{"formula": "yttrium zinc nickel germanide YZnNiGe2", "sg": "I-4m2", "case": "(100) slab, 8.0 Å film", "xc": "LDA", "workfunction [eV]": 4.26}
{"formula": "Ba3Mg4La intermetallic", "sg": "P4/mmm", "case": "(110) slab, 8.8 Å film", "xc": "HSE06", "workfunction [eV]": 2.65}
{"formula": "Fe3Co3Pt2Ni2 intermetallic", "sg": "P4mm", "case": "(110) slab, 7.9 Å film", "xc": "HSE06", "workfunction [eV]": 4.71}
{"formula": "L12 PtCu3(311) surface", "case": "5.5 Å film", "xc": "r2SCAN", "workfunction [eV]": 4.72}
{"formula": "ScRu2Ga2 intermetallic", "sg": "P4/mbm", "case": "(100) slab, 14.1 Å film", "xc": "mBEEF", "workfunction [eV]": 4.49}
{"formula": "HfPdNiAl", "sg": "P-6m2", "case": "(11-20) surface, 6.2 Å film", "xc": "HSE06", "workfunction [eV]": 4.37}
{"formula": "yttrium zirconium nitride YZr4N4", "sg": "I4/m", "case": "(001) slab, 9.1 Å film", "xc": "r²SCAN+D3(BJ)-ATM", "workfunction [eV]": 2.40}
{"formula": "Nb3Ni2 intermetallic", "sg": "I4/mmm", "case": "(110) slab, 9.0 Å film", "xc": "PBEsol", "workfunction [eV]": 4.46}
{"formula": "Ta3W2Mo3", "sg": "Immm", "case": "(010) surface, 11.2 Å film", "xc": "PBEsol", "workfunction [eV]": 4.74}
{"formula": "In2Au2Sn intermetallic", "sg": "P21/m", "case": "(010) slab, 4.7 Å film", "xc": "r²SCAN+SOC", "workfunction [eV]": 4.37}
{"formula": "SrCoNi2 intermetallic", "sg": "R-3m", "case": "(11-20) slab, 4.0 Å film", "xc": "r2SCAN", "workfunction [eV]": 3.60}
{"formula": "Au8ZnAl2 intermetallic", "sg": "P-1", "case": "(001) slab, 13.2 Å film", "xc": "PBEsol", "workfunction [eV]": 4.92}